When the dissociation of adsorbed SiC(CH3)(NCH3)2 into adsorbed N,N'-dimethylacetamidinate and Si on Ir(111) (Me-amd: N,N'-dimethylacetamidinate) is calculated with RPBE//rev-vdW-DF2 (remark: not checked against measurements), the reaction energy with each species adsorbed separately is -3.04 eV.
We ran optB88-vdW//rev-vdW-DF2 on the reaction BH3* + I* → BH2* + HI* on Mo(111) (remark: not checked against measurements) and found that its reaction energy with each species adsorbed separately is 2.25 eV.
When the surface reaction COOH_ads → CO2_ads + H_ads on single-crystal Ni(111) is calculated with RPBE//rev-vdW-DF2 (remark: not checked against measurements), the reaction energy with each species adsorbed separately is -0.57 eV.
We ran RPBE//rev-vdW-DF2 on decomposition of surface-bound Mo(PF3) to Mo* and PF3* on Si-terminated tetragonal MoSi2 (112) (remark: this method puts whole depositions too far uphill) and found that its reaction energy with each species adsorbed separately is 1.43 eV.
When AlH2(CH3)(a) → AlH2(a) + CH3(a), CoAl(110), Al/Co termination is calculated with optB88-vdW//rev-vdW-DF2 (remark: this method puts whole depositions too far uphill), the reaction energy with each species adsorbed separately is 0.63 eV.
We ran r²SCAN on r²SCAN+rVV10 geometries on the reaction Si-CH3 + HCl → Si-Cl + CH4 of one molecule with one Si-CH3 bond in carbon-doped oxide (SiCOH) with two CH3 for every three Si (amorphous Si27C18O45H54 model) (lowest-lying among such bonds considered) (remark: the same calculation in r2SCAN+rVV10 missed its lab check on reaction energies; the glass is a bond-switching model) and found that its reaction energy ΔE (from the isolated molecule and bare glass, byproduct released as gas, negative if favorable) is -1.15 eV.
We ran rev-vdW-DF2 on the reaction cyclo[CH2CH2CH2CH2CH2CH]* → cyclo[CH2CH2CH2CH2CHCH]* + H* on Ru(0001) (remark: not checked against measurements) and found that its reaction energy with each species adsorbed separately is -0.46 eV.
We ran HSE06-D3(BJ)//r²SCAN+rVV10 on the reaction N-H* + Hf(MeCp)2Me(OMe) → N-Hf(MeCp)2(OMe)* + CH4 (Hf(MeCp)2Me(OMe) = methoxo(methyl)bis(methylcyclopentadienyl)hafnium) on AlN(0001) surface terminated by NH2 on three quarters of the top Al and by NH3 on the remaining quarter (surface cell area 1.00 nm²) (remark: not checked against measurements; the polar slab has an unscreened field) and found that its E(adsorbed products) − E(separated reactants) is -0.19 eV, its net reaction energy with reactants and products at infinite separation is 0.07 eV, its energy of the separated products relative to the separated reactants, with surface annealing is -0.05 eV and its byproduct desorption energy, E_des is 0.26 eV.
We ran rev-vdW-DF2 on the reaction SiI3OC(CH3)(CHC(CH3)(O))* → SiI2OC(CH3)(CHC(CH3)(O))* + I* on Si-terminated PtSi(011) (axes b < a < c) (remark: not checked against measurements; a lower, chelated state may have been missed) and found that its reaction energy with each species adsorbed separately is -1.53 eV.
When the reaction MoO2Cl* → MoO2* + Cl* (further dissociation; following MoO2Cl2 → MoO2Cl* + Cl*; the grafted Mo is bonded to four Co of the surface) on bare Co(0001) surface (0.84 nm² supercell) is calculated with r²SCAN+rVV10 (remark: not checked against measurements), the E_rxn is 0.51 eV.
When the reaction O-H* + MoO2Br2 → O-MoO2Br* + HBr on amorphous Al2O3 surface bearing 7.2 OH groups per nm² (surface cell area 1.11 nm²) is calculated with r²SCAN+rVV10 (remark: not checked against measurements; one patch of a glass that a learned potential made; other bonds change too; the slab has a lower form), the E(adsorbed products) − E(separated reactants) is -1.47 eV, the net reaction energy with reactants and products at infinite separation is -0.97 eV and the byproduct desorption energy, E_des is 0.51 eV.
When the reaction Si(nPr)Cl3 → SiC3H7* + Cl* + Cl* + Cl* (Si(nPr)Cl3 = trichloro(propyl)silane) on bare W(110) surface (surface cell area 1.13 nm²) is calculated with rev-vdW-DF2//r²SCAN+rVV10 (remark: not checked against measurements), the adsorbed-product state energy with respect to the isolated reactants (with annealing of the surface) is -5.09 eV.
We ran rev-vdW-DF2 on the formation of Al(CH3CH(CH2)CH3)I* and CH3CH(CH2)CH3* from Al(CH3CH(CH2)CH3)2I* on the Al-terminated (110) facet of γ-phase TiAl (remark: this method puts whole depositions too far uphill) and found that its reaction energy with each species adsorbed separately is -0.17 eV.
We ran rev-vdW-DF2 on CH3NH_ads → CH2NH_ads + H_ads on aluminum-terminated Al3Ta(110) (remark: not checked against measurements) and found that its reaction energy with each species adsorbed separately is 1.19 eV.
We ran RPBE//r²SCAN+rVV10 on the etch step (*Ge)2(*GeF)SiF + F2(g) → (*Ge)2SiF2 + *GeF2 (F2 breaking the Si-Ge dimer bond) on Si0.5Ge0.5(100)-(2×1), with one F on each dimer atom (1.22 nm² cell, Si site starting with one 1.59 Å bond to F and 2.38, 2.39 and 2.46 Å bonds to Ge) (remark: not checked against measurements; one random arrangement of the alloy) and found that its reaction energy referenced to the separated reactants is -6.51 eV.
We ran r²SCAN+rVV10 on the reaction [C4H9O3P]H* + Hf(NEtMe)4 → [C4H9O3P]Hf(NEtMe)3* + HNEtMe (Hf(NEtMe)4 = tetrakis(ethylmethylamido)hafnium) at a full inhibitor layer of butylphosphonic acid (bound by BuPO3H2 + OH* → PC4H10O3* + H2O; 3.3 per nm²), less one molecule per cell, on amorphous HfO2 with 6.7 OH per nm² (1.19 nm² cell) (remark: not checked against measurements; one patch of a glass that a learned potential made; other bonds change too) and found that its E(adsorbed products) − E(separated reactants) is -1.15 eV.
When the TaN(10-11) surface reaction Ta(NH3)Cl* → Ta(NH2)Cl* + H* (ε phase, N-terminated slab) is calculated with RPBE//rev-vdW-DF2 (remark: this method puts whole depositions too far uphill), the reaction energy with each species adsorbed separately is -1.38 eV.
We ran r²SCAN+rVV10 on the etch step (*Si)2SiF2 + F(g) → (*Si)SiF3 + *Si• (F• breaking the Si-Si back bond; once the site has reacted with 1 F2) on Si(111), with one F on each top Si atom (1.15 nm² cell) (remark: not checked against measurements; an adsorbed atom starts beneath the surface; the path was followed in a higher electronic state) and found that its reaction energy referenced to the separated reactants is -4.35 eV.
When CH3C(CH)N* → CH3CCH* + N* on Co/Si-terminated CoSi(100) is calculated with r²SCAN+rVV10//rev-vdW-DF2 (remark: not checked against measurements; the energy of spin polarization is rev-vdW-DF2's; the slab's lower magnetic state isn't used), the reaction energy with each species adsorbed separately is 0.70 eV.
We ran optB88-vdW//rev-vdW-DF2 on SiCl3N(C(CH3)(NCH(CH3)2))(CH(CH3)2)* → iPr-amd* + SiCl3* on the Ni/Si-terminated NiSi(111) surface (iPr-amd: N,N'-diisopropylacetamidinate) (remark: not checked against measurements; a lower, chelated state may have been missed) and found that its reaction energy with each species adsorbed separately is -1.60 eV.
We ran optB88-vdW//r²SCAN+rVV10 on the reaction ethanedithiol → C2H5S2* + H* (by S-H scission, opening one of the surface's Si-O bonds; ethanedithiol = 1,2-ethanedithiol) on amorphous SiO2 surface bearing 4.1 OH groups per nm² (surface cell area 1.45 nm²) (remark: not checked against measurements; one patch of a glass that a learned potential made; the slab has a lower form) and found that its E(adsorbed products) − E(separated reactants) is -0.54 eV.
When the reaction [C6H6N]* + MoCl5 → Cl* + [C6H6N]MoCl4 at a full inhibitor layer of aniline (bound by aniline + OH* → C6H6N* + H2O; 4.2 per nm²), less one molecule per cell, on Cu2O(100) with bridging OH at an areal density of 5.6/nm², standing in for copper's native oxide (surface cell area 1.43 nm²) is calculated with r²SCAN+rVV10 (remark: not checked against measurements), the E(adsorbed products) − E(separated reactants) is -1.04 eV and the net reaction energy with reactants and products at infinite separation is -0.46 eV.
We ran optB88-vdW//rev-vdW-DF2 on the surface step SiO(ads) → O(ads) + Si(ads) on Mo5Si3(110) with Si termination (remark: not checked against measurements) and found that its reaction energy with each species adsorbed separately is -0.12 eV.
When the elementary step cyclo[C(CH2)CHCHCHCH]* + O* -> cyclo[C(CH)CHCHCHCH]* + OH* on the Rh(211) surface is calculated with r²SCAN+rVV10//rev-vdW-DF2 (remark: not checked against measurements; the slab's lower magnetic state isn't used), the reaction energy with each species adsorbed separately is 0.10 eV.